Simulation summary

We ran DFT (r2SCAN) on Ta$_{4}$C$_{3}$ (R3m, No. 160) and found that its unscreened plasma frequency is 2.05 eV, its v$_{F}$,rms is 3.26 ×10⁵ m/s, its interconnect figure of merit ρλ is 41.2 ×10⁻¹⁶ Ω m², its lowest free-carrier plasma energy is 1.79 eV, its largest intraband plasma frequency is 2.16 eV and its ρλ product along the best axis is 35.6 ×10⁻¹⁶ Ω m². We ran hybrid DFT (HSE06) on Cs$_{2}$CrRhS$_{4}$ (C2/c, No. 15) and found that its computed bandgap is 0.97 eV.